Relaxed structures from a DFT study of Si on Hf's site near the interface of monoclinic HfO2(001) on amorphous SiO2

They can include metastable forms and reference structures, such as a clean host or a free molecule. Learned potentials proposed many of the starting structures, and made any amorphous part.

A periodic cell (Hf49O178Si40, charge +4), relaxed in r2SCAN:
267
Lattice="11.4649 0 0 0.1224 11.5557 0 0 0 26.6217" pbc="T T T"
O 0.508 4.061 0.016
O 10.469 1.8 0.063
O 2.882 8.624 0.065
O 7.927 8.799 0.103
O 3.438 11.302 0.064
O 1.19 6.728 0.219
O 6.14 4.129 0.306
O 2.772 2.265 0.496
O 9.628 5.265 0.516
O 0.573 9.287 0.456
O 7.419 0.236 0.623
O 5.417 6.967 0.732
Hf 5.63 11.363 0.694
Hf 3.509 6.751 0.981
Hf 9.981 8.97 0.95
Hf 0.764 2.199 1.158
Hf 7.759 4.471 1.237
Hf 9.116 0.761 1.37
Hf 4.7 3.154 1.377
Hf 2.388 10.071 1.503
Hf 0.105 5.546 1.558
Hf 6.807 7.937 1.644
O 1.161 0.272 1.747
O 8.285 2.659 1.819
O 3.595 4.865 1.778
O 5.85 9.674 1.895
O 10.645 7.337 2.02
O 5.472 1.407 2.366
O 10.103 10.657 2.38
O 0.884 3.746 2.492
O 7.713 6.131 2.454
O 3.249 8.32 2.545
O 10.797 1.721 2.692
O 8.591 8.621 2.712
O 3.864 10.919 2.728
O 6.265 3.985 2.847
O 1.641 6.206 2.896
O 3.506 2.769 3.19
O 10.269 5.058 3.154
O 1.191 9.673 3.22
O 8.142 0.536 3.28
O 5.837 7.518 3.477
Hf 0.271 11.496 3.586
Hf 7.168 2.277 3.695
Hf 2.581 4.504 3.699
Hf 9.462 6.918 3.691
Hf 4.81 9.282 3.727
Hf 4.006 0.989 3.979
Hf 10.881 3.319 4.088
Hf 1.699 7.926 4.093
Hf 8.626 10.26 4.069
Hf 6.24 5.65 4.185
O 1.936 0.617 4.375
O 4.205 5.359 4.548
O 6.632 9.988 4.46
O 8.89 3.033 4.556
O 11.185 7.492 4.609
O 5.85 1.284 5.021
O 1.313 3.4 5.001
O 10.517 10.465 5.026
O 8.15 5.912 5.098
O 3.557 8.14 5.141
O 11.104 1.381 5.263
O 4.36 10.652 5.324
O 6.618 3.752 5.412
O 8.916 8.362 5.37
O 1.792 5.88 5.617
O 10.603 4.67 5.79
O 3.573 2.022 5.861
O 1.331 8.936 5.923
O 8.271 11.319 5.905
Hf 1.591 1.606 6.093
O 5.907 6.567 6.085
Hf 8.48 4.094 6.344
Hf 10.808 8.685 6.31
Hf 6.262 10.952 6.288
Si 0.422 5.46 6.444
Hf 3.88 6.329 6.447
Hf 9.855 0.443 6.676
Hf 5.294 2.722 6.697
Hf 3.109 9.607 6.723
Hf 7.661 7.344 6.772
O 2.148 11.38 7.013
O 6.749 9.14 7.109
O 9.076 2.317 7.175
O 4.378 4.495 7.158
O 11.324 6.784 7.221
O 10.902 10.365 7.619
O 6.237 1.079 7.654
O 0.774 4.379 7.749
O 8.616 5.7 7.746
O 4.072 8.024 7.747
O 0.309 1.442 7.896
O 4.803 10.554 7.915
O 7.057 3.662 8
O 9.441 8.236 8.026
O 2.745 5.991 8.209
O 8.84 0.132 8.506
O 4.211 2.419 8.49
O 2.022 9.284 8.535
O 11.009 4.573 8.579
O 6.705 7.056 8.704
Hf 1.139 11.116 8.844
Hf 7.912 1.914 8.917
Hf 5.694 8.839 8.951
Hf 3.496 4.294 9.076
Hf 10.227 6.603 9.108
Hf 4.723 0.617 9.275
Hf 9.405 9.895 9.357
Hf 0.106 2.779 9.478
Hf 7.173 5.236 9.454
Hf 2.559 7.569 9.497
O 2.734 0.248 9.665
O 7.428 9.57 9.726
O 5.189 4.89 9.948
O 0.566 7.048 9.937
O 9.638 2.36 9.975
O 2.013 3.22 10.124
O 11.295 10.14 10.2
O 6.604 0.879 10.258
O 9.074 5.339 10.331
O 4.474 7.77 10.429
O 0.486 0.989 10.539
O 5.163 10.261 10.516
O 7.373 3.325 10.559
O 9.712 7.936 10.72
O 2.932 5.601 10.76
O 4.331 1.694 11.038
O 8.996 10.993 11.129
O 2.135 8.837 11.19
O 11.284 3.835 11.314
Hf 2.364 1.21 11.516
O 6.803 6.126 11.549
Hf 7.078 10.518 11.599
Hf 9.223 3.628 11.661
Hf 0.135 8.277 11.729
Hf 6.149 2.23 11.823
Hf 4.776 5.928 11.754
Hf 10.644 0.017 11.857
Hf 3.932 9.454 11.938
Hf 1.577 4.62 12.044
O 3.079 11.146 12.324
Hf 8.432 7.088 12.439
O 7.541 8.812 12.378
O 5.041 3.889 12.557
O 1.506 6.909 12.599
O 10.984 9.852 12.71
O 9.664 1.677 12.841
O 2.564 2.926 12.779
O 7.231 0.702 12.879
O 4.062 7.681 13.037
O 0.757 0.665 13.117
O 7.642 3.097 13.076
O 9.382 5.005 13.093
O 5.479 10.524 13.091
O 10.514 7.134 13.195
O 3.298 5.387 13.361
O 4.778 1.601 13.575
Si 3.991 3.113 13.575
Si 8.267 1.72 13.694
O 0.517 4.885 13.671
Si 2.752 6.888 13.663
Si 10.602 5.65 13.975
Si 5.042 0.066 14.258
O 1.609 9.848 14.258
O 8.095 6.995 14.391
Si 0.874 11.332 14.47
O 10.807 11.082 15.007
O 3.797 3.423 15.099
O 2.307 7.445 15.105
O 3.923 11.046 15.068
O 8.208 1.692 15.306
O 6.152 0.269 15.389
O 10.404 5.427 15.555
Si 1.611 8.845 15.562
O 8.962 9.189 15.552
O 1.548 0.461 15.713
Si 8.244 7.742 15.815
O 11.518 8.704 15.946
Si 10.359 9.854 15.996
Si 6.88 1.413 16.264
Si 2.926 11.171 16.329
O 5.982 2.766 16.406
O 6.775 7.923 16.421
Si 4.579 3.594 16.504
O 4.748 5.188 16.691
O 2.441 9.654 16.701
O 9.062 6.968 16.999
Si 10.272 5.898 17.107
O 10.251 10.45 17.472
O 3.473 0.385 17.559
O 3.555 3.029 17.601
O 0.186 6.608 17.559
O 4.564 7.728 17.625
O 7.175 0.814 17.729
Si 6.06 8.353 17.796
Si 4.212 6.159 17.885
O 6.277 9.944 17.872
O 2.639 5.987 18.107
O 10.024 4.736 18.239
Si 3.105 1.721 18.421
O 1.527 1.688 18.727
Si 7.023 11.101 18.733
Si 1.235 6.394 18.77
Si 10.07 10.627 19.062
O 5.026 5.649 19.186
O 6.641 7.728 19.186
O 8.47 10.688 19.35
O 10.738 0.403 19.496
O 1.392 7.761 19.597
O 3.996 1.73 19.748
Si 10.733 4.418 19.704
O 0.67 5.23 19.733
O 10.773 9.392 19.846
Si 0.399 1.494 19.879
O 5.956 11.372 19.913
O 11.05 2.871 19.991
Si 6.151 6.438 20.032
O 7.403 5.48 20.319
Si 0.745 8.943 20.459
O 1.816 10.169 20.457
Si 4.826 0.772 20.736
O 9.817 4.888 20.955
O 1.183 1.029 21.247
O 5.434 6.797 21.455
O 5.857 1.673 21.579
Si 8.34 5.024 21.552
Si 2.191 11.255 21.613
O 3.799 11.544 21.606
O 5.211 4.163 21.972
O 0.532 8.486 22.007
O 7.758 3.602 22.14
Si 6.267 2.999 22.377
Si 5.016 5.672 22.535
O 8.29 6.183 22.715
O 1.688 10.604 23.042
O 3.527 5.8 23.103
Si 0.738 9.303 23.38
O 5.967 5.798 23.846
O 6.091 2.521 23.934
Si 7.357 6.569 23.988
O 10.768 9.735 23.983
O 10.122 0.643 24.296
O 1.68 4.647 24.335
O 7.065 8.132 24.263
O 11.203 2.952 24.373
Si 3.189 5.134 24.536
O 1.342 8.345 24.549
O 8.257 10.373 24.49
O 3.557 1.418 24.574
O 10.675 5.471 24.73
Si 9.791 10.718 24.774
Si 4.827 2.427 24.899
O 4.113 3.872 24.983
Si 0.295 4.322 25.02
Si 11.071 1.576 25.155
O 8.095 6 25.334
Si 7.254 9.374 25.282
O 1.117 1.067 25.65
O 3.368 6.179 25.724
O 5.936 10.174 25.74
Si 9.649 6.168 25.753
Si 2.754 1.075 25.939
O 10.129 7.67 26.012
Si 1.391 8.197 26.141
O 5.22 1.808 26.38
O 9.925 10.736 26.415

A periodic cell (Hf49O178Si40, charge +1, net moment 1 μB), relaxed in r2SCAN:
267
Lattice="11.4649 0 0 0.1224 11.5557 0 0 0 26.6217" pbc="T T T"
O 0.518 4.069 0.014
O 10.474 1.822 0.081
O 2.898 8.635 0.061
O 7.94 8.824 0.117
O 3.438 11.308 0.079
O 1.205 6.729 0.235
O 6.157 4.147 0.324
O 2.774 2.281 0.49
O 9.637 5.284 0.529
O 0.596 9.294 0.491
O 7.444 0.242 0.633
O 5.479 7.001 0.713
Hf 5.669 11.39 0.691
Hf 3.573 6.76 0.913
Hf 9.999 8.996 0.966
Hf 0.773 2.212 1.176
Hf 7.763 4.483 1.259
Hf 9.118 0.772 1.395
Hf 4.719 3.168 1.374
Hf 2.405 10.078 1.519
Hf 0.128 5.573 1.562
Hf 6.824 7.97 1.67
O 1.185 0.29 1.776
O 8.312 2.679 1.847
O 3.608 4.892 1.758
O 5.849 9.703 1.902
O 10.651 7.356 2.03
O 5.48 1.425 2.365
O 10.12 10.673 2.402
O 0.887 3.775 2.465
O 7.729 6.151 2.474
O 3.262 8.329 2.54
O 10.82 1.73 2.716
O 8.609 8.644 2.727
O 3.852 10.937 2.764
O 6.28 4 2.859
O 1.63 6.22 2.919
O 3.523 2.795 3.178
O 10.291 5.088 3.194
O 8.153 0.549 3.299
O 1.216 9.694 3.251
O 5.85 7.538 3.485
Hf 0.309 11.525 3.634
Hf 7.174 2.292 3.711
Hf 2.593 4.533 3.697
Hf 9.474 6.936 3.705
Hf 4.815 9.304 3.735
Hf 3.983 1.022 4.004
Hf 10.886 3.338 4.092
Hf 1.711 7.934 4.093
Hf 8.654 10.275 4.094
Hf 6.263 5.666 4.197
O 1.94 0.673 4.428
O 4.233 5.378 4.53
O 6.647 9.996 4.466
O 8.895 3.051 4.563
O 11.2 7.5 4.615
O 1.339 3.37 4.893
O 5.85 1.303 5.028
O 8.188 5.912 5.114
O 3.562 8.162 5.134
O 10.546 10.463 5.053
O 11.113 1.403 5.297
O 4.373 10.668 5.335
O 6.635 3.767 5.424
O 8.937 8.363 5.386
O 1.843 5.796 5.626
O 3.575 2.062 5.87
O 10.689 4.521 5.903
O 1.344 8.911 5.943
O 8.28 11.322 5.912
O 5.915 6.589 6.071
Hf 1.569 1.725 6.179
Hf 10.845 8.599 6.341
Hf 6.274 10.962 6.293
Hf 8.517 4.079 6.375
Hf 3.866 6.343 6.435
Si 0.589 5.203 6.6
Hf 9.89 0.409 6.697
Hf 5.3 2.744 6.709
Hf 3.104 9.643 6.728
Hf 7.659 7.342 6.777
O 2.146 11.43 7.018
O 6.762 9.153 7.12
O 9.052 2.279 7.171
O 4.39 4.529 7.154
O 11.413 6.6 7.274
O 1.199 3.938 7.572
O 10.898 10.304 7.627
O 6.224 1.082 7.655
O 4.075 8.045 7.725
O 8.556 5.7 7.753
O 0.217 1.364 7.913
O 4.8 10.563 7.917
O 7.054 3.641 8.007
O 9.473 8.181 8.014
O 2.693 6.043 8.176
O 8.832 0.096 8.505
O 4.183 2.429 8.481
O 2.014 9.299 8.515
O 6.673 7.057 8.699
O 10.716 4.57 8.759
Hf 7.926 1.892 8.92
Hf 5.674 8.84 8.946
Hf 1.12 11.125 8.856
Hf 3.373 4.3 9.008
Hf 10.227 6.561 9.121
Hf 4.708 0.632 9.272
Hf 0.13 2.862 9.381
Hf 7.113 5.228 9.447
Hf 9.4 9.858 9.357
Hf 2.526 7.596 9.498
O 2.728 0.238 9.671
O 7.42 9.541 9.729
O 5.121 4.886 9.901
O 0.55 7.066 9.949
O 9.644 2.352 9.955
O 2.008 3.191 10.159
O 11.275 10.146 10.19
O 6.594 0.866 10.25
O 8.997 5.376 10.392
O 4.446 7.761 10.408
O 0.477 1.001 10.522
O 5.15 10.255 10.513
O 7.359 3.313 10.552
O 2.871 5.596 10.723
O 9.7 7.934 10.732
O 4.322 1.686 11.038
O 8.979 10.98 11.12
O 2.112 8.875 11.16
O 11.275 3.84 11.296
Hf 2.331 1.223 11.508
O 6.748 6.125 11.533
Hf 9.225 3.608 11.638
Hf 7.072 10.48 11.6
Hf 4.726 5.929 11.697
Hf 0.131 8.268 11.74
Hf 10.637 0.006 11.825
Hf 6.137 2.215 11.806
Hf 3.878 9.488 11.922
Hf 1.543 4.621 12.065
Hf 8.416 7.06 12.423
O 7.539 8.789 12.389
O 3.063 11.184 12.35
O 5.028 3.88 12.531
O 1.479 6.888 12.6
O 10.988 9.856 12.7
O 9.647 1.666 12.827
O 2.55 2.921 12.794
O 7.219 0.682 12.877
O 4.027 7.712 13.013
O 0.714 0.673 13.122
O 7.619 3.081 13.068
O 9.366 4.96 13.095
O 5.473 10.514 13.089
O 10.494 7.094 13.192
O 3.299 5.401 13.339
O 4.776 1.601 13.582
Si 3.989 3.11 13.553
Si 2.73 6.899 13.63
Si 8.252 1.708 13.674
O 0.482 4.81 13.691
Si 10.588 5.607 13.969
Si 5.031 0.056 14.242
O 1.599 9.847 14.259
O 8.092 6.951 14.384
Si 0.844 11.322 14.458
O 10.795 11.068 15.037
O 3.816 3.445 15.079
O 2.307 7.442 15.094
O 3.924 11.033 15.071
O 8.197 1.684 15.293
O 6.134 0.265 15.387
Si 1.599 8.835 15.547
O 8.948 9.166 15.541
O 10.384 5.404 15.56
O 1.538 0.457 15.696
Si 8.238 7.709 15.789
O 11.51 8.679 15.941
Si 10.344 9.825 15.996
Si 6.873 1.403 16.25
Si 2.908 11.16 16.308
O 5.979 2.76 16.415
O 6.769 7.869 16.413
Si 4.577 3.593 16.489
O 4.746 5.183 16.706
O 2.422 9.646 16.697
O 9.062 6.966 17
Si 10.265 5.893 17.098
O 10.234 10.389 17.488
O 3.448 0.369 17.551
O 3.539 3.017 17.572
O 0.186 6.588 17.56
O 4.572 7.726 17.646
O 7.176 0.806 17.718
Si 6.081 8.335 17.784
Si 4.214 6.157 17.898
O 6.317 9.921 17.854
O 2.642 5.993 18.127
O 10.017 4.734 18.245
Si 3.091 1.713 18.399
O 1.514 1.696 18.713
Si 7.022 11.092 18.722
Si 1.228 6.391 18.773
Si 10.064 10.611 19.067
O 5.03 5.643 19.196
O 6.66 7.713 19.181
O 8.465 10.702 19.367
O 10.737 0.395 19.477
O 1.371 7.752 19.613
O 3.986 1.732 19.725
Si 10.728 4.412 19.704
O 0.67 5.217 19.734
Si 0.391 1.485 19.869
O 10.758 9.39 19.885
O 5.934 11.364 19.883
O 11.039 2.862 19.988
Si 6.161 6.43 20.031
O 7.41 5.465 20.32
Si 0.737 8.94 20.478
O 1.815 10.161 20.46
Si 4.825 0.777 20.711
O 9.82 4.881 20.962
O 1.185 1.029 21.233
O 5.866 1.69 21.532
O 5.456 6.804 21.455
Si 8.342 5.021 21.563
Si 2.193 11.257 21.607
O 3.801 11.554 21.591
O 5.229 4.173 21.965
O 0.547 8.486 22.029
O 7.763 3.599 22.152
Si 6.266 2.993 22.372
Si 5.03 5.679 22.537
O 8.293 6.193 22.709
O 1.701 10.608 23.039
O 3.535 5.797 23.077
Si 0.743 9.315 23.401
O 5.984 5.812 23.841
O 6.074 2.484 23.911
Si 7.372 6.588 23.997
O 10.77 9.77 23.97
O 10.12 0.666 24.313
O 1.692 4.666 24.331
O 7.088 8.149 24.27
O 11.22 2.962 24.382
Si 3.207 5.15 24.532
O 8.269 10.39 24.507
O 3.538 1.407 24.571
O 1.335 8.366 24.576
O 10.686 5.481 24.739
Si 9.8 10.736 24.801
Si 4.811 2.415 24.892
O 4.124 3.867 24.939
Si 0.314 4.338 25.028
Si 11.075 1.593 25.178
O 8.119 6.011 25.325
Si 7.261 9.394 25.301
O 1.116 1.062 25.661
O 3.441 6.203 25.681
O 5.933 10.18 25.737
Si 9.668 6.189 25.768
Si 2.756 1.076 25.953
O 10.143 7.69 26.019
Si 1.397 8.198 26.174
O 5.214 1.811 26.368
O 9.968 10.748 26.425

A periodic cell (Hf49O178Si40, charge +2), relaxed in r2SCAN:
267
Lattice="11.4649 0 0 0.1224 11.5557 0 0 0 26.6217" pbc="T T T"
O 0.522 4.093 0.024
O 10.484 1.83 0.093
O 2.897 8.662 0.073
O 7.941 8.825 0.123
O 3.455 11.337 0.084
O 1.21 6.758 0.245
O 6.166 4.163 0.32
O 2.781 2.302 0.507
O 9.638 5.293 0.537
O 0.587 9.317 0.487
O 7.439 0.253 0.665
O 5.451 6.999 0.727
Hf 5.643 11.399 0.734
Hf 3.543 6.781 0.978
Hf 9.992 9.002 0.984
Hf 0.778 2.232 1.19
Hf 7.773 4.488 1.272
Hf 9.143 0.778 1.417
Hf 4.717 3.192 1.395
Hf 2.405 10.11 1.526
Hf 0.123 5.583 1.581
Hf 6.822 7.962 1.674
O 1.19 0.312 1.78
O 8.305 2.675 1.838
O 3.606 4.903 1.772
O 5.852 9.694 1.905
O 10.645 7.362 2.029
O 5.491 1.43 2.368
O 10.126 10.675 2.408
O 0.883 3.799 2.47
O 7.733 6.154 2.482
O 3.261 8.346 2.546
O 10.82 1.742 2.731
O 8.601 8.649 2.729
O 3.879 10.946 2.751
O 6.279 4.005 2.856
O 1.644 6.24 2.934
O 3.553 2.811 3.2
O 10.306 5.105 3.226
O 8.164 0.555 3.316
O 1.227 9.721 3.251
O 5.844 7.532 3.485
Hf 0.201 0 3.666
Hf 7.165 2.29 3.718
Hf 2.573 4.535 3.733
Hf 9.47 6.947 3.719
Hf 4.816 9.299 3.747
Hf 3.973 1.024 4.028
Hf 10.894 3.35 4.129
Hf 1.701 7.967 4.098
Hf 8.664 10.277 4.107
Hf 6.255 5.665 4.22
O 1.957 0.677 4.431
O 8.894 3.058 4.55
O 4.221 5.381 4.54
O 6.646 9.993 4.464
O 11.2 7.549 4.579
O 1.369 3.289 4.827
O 5.865 1.286 5.035
O 8.196 5.899 5.127
O 3.554 8.149 5.147
O 10.546 10.493 5.055
O 11.128 1.409 5.323
O 4.365 10.654 5.343
O 6.629 3.754 5.414
O 8.932 8.352 5.392
O 1.812 5.662 5.736
O 3.602 2.03 5.892
O 1.345 8.932 5.949
O 8.279 11.286 5.938
O 10.733 4.407 6.002
O 5.907 6.573 6.078
Hf 1.579 1.773 6.252
Hf 6.276 10.943 6.294
Hf 8.524 4.055 6.368
Hf 3.801 6.3 6.433
Hf 10.85 8.557 6.358
Hf 9.909 0.387 6.7
Hf 5.316 2.73 6.716
Hf 3.097 9.64 6.746
Hf 7.66 7.316 6.783
Si 0.552 5.093 6.915
O 2.138 11.43 7.039
O 9.018 2.242 7.143
O 6.734 9.116 7.112
O 4.406 4.527 7.171
O 11.377 6.701 7.198
O 1.488 3.611 7.478
O 6.223 1.052 7.662
O 10.892 10.267 7.651
O 8.591 5.652 7.767
O 4.02 7.981 7.762
O 0.155 1.329 7.933
O 4.792 10.526 7.926
O 7.048 3.623 7.996
O 9.43 8.161 8.032
O 2.551 5.975 8.165
O 8.852 0.088 8.532
O 4.215 2.408 8.5
O 11.188 4.759 8.53
O 2.02 9.304 8.553
O 6.678 7.032 8.7
Hf 7.924 1.874 8.904
Hf 5.669 8.808 8.94
Hf 1.098 11.128 8.862
Hf 3.341 4.242 8.969
Hf 10.24 6.519 9.082
Hf 4.707 0.603 9.272
Hf 0.146 2.924 9.309
Hf 7.103 5.201 9.44
Hf 9.405 9.829 9.356
Hf 2.514 7.56 9.476
O 2.716 0.243 9.663
O 7.412 9.542 9.715
O 9.651 2.467 9.861
O 5.1 4.872 9.887
O 0.529 7.128 9.937
O 2.007 3.166 10.197
O 11.283 10.123 10.222
O 6.593 0.844 10.256
O 8.981 5.389 10.392
O 4.432 7.746 10.423
O 0.458 1.01 10.519
O 7.349 3.293 10.54
O 5.15 10.232 10.511
O 2.849 5.585 10.694
O 9.678 7.941 10.744
O 4.317 1.645 11.051
O 8.981 10.968 11.127
O 11.265 3.904 11.227
O 2.114 8.833 11.2
Hf 2.318 1.21 11.492
O 6.729 6.099 11.529
Hf 9.223 3.637 11.597
Hf 7.067 10.496 11.581
Hf 4.721 5.895 11.677
Hf 0.096 8.289 11.725
Hf 10.632 0.026 11.823
Hf 6.135 2.209 11.803
Hf 3.918 9.441 11.93
Hf 1.565 4.585 12.007
O 7.492 8.761 12.336
O 3.058 11.132 12.312
Hf 8.414 7.036 12.362
O 5.008 3.856 12.522
O 1.483 6.924 12.579
O 10.969 9.875 12.719
O 9.651 1.683 12.798
O 2.536 2.895 12.797
O 7.223 0.689 12.871
O 7.622 3.095 13.048
O 4.041 7.683 13.036
O 0.735 0.654 13.11
O 9.374 4.973 13.084
O 5.47 10.512 13.083
O 10.493 7.117 13.179
O 3.271 5.382 13.306
O 4.762 1.581 13.59
Si 3.977 3.086 13.555
O 0.51 4.88 13.641
Si 2.734 6.881 13.634
Si 8.257 1.726 13.659
Si 10.591 5.635 13.951
O 1.595 9.829 14.247
Si 5.036 0.046 14.255
O 8.086 6.98 14.342
Si 0.854 11.31 14.454
O 10.803 11.074 15.032
O 3.817 3.459 15.071
O 2.285 7.417 15.089
O 3.935 11 15.076
O 8.202 1.695 15.277
O 6.15 0.256 15.382
O 10.414 5.411 15.538
Si 1.587 8.817 15.541
O 8.942 9.181 15.521
O 1.555 0.444 15.682
Si 8.23 7.725 15.765
O 11.494 8.673 15.919
Si 10.339 9.829 15.987
Si 6.883 1.405 16.243
Si 2.913 11.14 16.312
O 5.977 2.753 16.399
O 6.764 7.89 16.39
Si 4.577 3.59 16.486
O 4.749 5.176 16.716
O 2.41 9.628 16.688
O 9.053 6.958 16.956
Si 10.266 5.898 17.083
O 10.233 10.386 17.479
O 3.445 0.352 17.554
O 3.534 3.001 17.554
O 0.17 6.611 17.56
O 4.567 7.726 17.621
O 7.187 0.807 17.708
Si 6.072 8.343 17.768
Si 4.204 6.162 17.893
O 6.3 9.931 17.85
O 2.627 6.002 18.1
O 10.013 4.737 18.221
Si 3.085 1.705 18.393
O 1.507 1.688 18.699
Si 7.019 11.097 18.717
Si 1.221 6.397 18.767
Si 10.06 10.608 19.062
O 5.001 5.664 19.208
O 6.65 7.718 19.163
O 8.461 10.692 19.355
O 10.73 0.393 19.468
O 1.372 7.749 19.619
O 3.98 1.736 19.718
Si 10.72 4.413 19.685
O 0.663 5.215 19.716
Si 0.383 1.486 19.857
O 10.756 9.386 19.874
O 5.943 11.387 19.883
O 11.029 2.863 19.969
Si 6.146 6.447 20.029
O 7.394 5.48 20.315
Si 0.734 8.941 20.476
O 1.81 10.163 20.456
Si 4.821 0.787 20.71
O 9.808 4.888 20.939
O 1.178 1.035 21.221
O 5.843 1.708 21.547
O 5.454 6.826 21.46
O 3.674 0.004 21.585
Si 8.335 5.034 21.55
Si 2.188 11.265 21.598
O 5.215 4.196 21.98
O 0.536 8.497 22.031
O 7.752 3.614 22.142
Si 6.256 3.014 22.372
Si 5.029 5.705 22.545
O 8.293 6.204 22.703
O 1.695 10.623 23.035
O 3.54 5.835 23.108
Si 0.744 9.328 23.397
O 6.081 2.52 23.922
O 5.985 5.835 23.85
Si 7.379 6.602 23.993
O 10.775 9.776 23.989
O 10.131 0.678 24.325
O 1.697 4.675 24.339
O 7.089 8.165 24.274
O 11.219 2.978 24.394
Si 3.205 5.17 24.547
O 8.271 10.404 24.512
O 3.553 1.448 24.587
O 1.344 8.382 24.575
O 10.694 5.501 24.748
Si 9.803 10.75 24.803
Si 4.828 2.451 24.91
O 4.135 3.905 24.974
Si 0.316 4.353 25.037
Si 11.084 1.608 25.188
O 8.124 6.029 25.326
Si 7.269 9.405 25.308
O 1.127 1.083 25.667
O 3.394 6.222 25.72
Si 9.67 6.2 25.775
O 5.953 10.21 25.761
Si 2.764 1.107 25.962
O 10.146 7.703 26.028
Si 1.403 8.229 26.171
O 5.231 1.841 26.386
O 9.946 10.765 26.437
